When Sn5AsSe4 (I4/m) is calculated with r²SCAN+rVV10, the L* is 85, the CIELAB a* is -4, the CIE 1976 b* coordinate is -1 and the C*_ab is 4.